DFT results

kinetic Monte Carlo on the mean of r2SCAN and BEEF-vdW run on oxygen adsorbed on Ti(0001) after dosing 100 L O2 at 300 K (remark: a bulk oxide is more stable) finished: oxygen surface coverage = 0.99 ML